First-principles data

GGA-PBEsol predicts that the (001) surface of η-AuSn4 (Ccce) (13.0 Å film) has a work function of 4.2 eV.
GGA-PBE predicts that platinum incorporated on the lithium sublattice in Zn3LiSbO6 (#167) (site fraction 1/4) has a net spin moment of the cell of 1.074 μB and a largest spin moment on one atom of 0.707 μB.
GGA-PBEsol gives the (110) surface of PtCuO2 (Pmna) (9.9 Å film) a density of states within about 0.2 eV of the Fermi level of 0.624 states/eV per atom.
LAK predicts that a neutral titanium vacancy (11-fold site) in Ti6BSi2 (#189) (27-atom cell, chemical potentials of the pure elements) (remark: doubtful: it includes the strain energy of another functional's geometry) has a defect formation energy of 3.9 eV.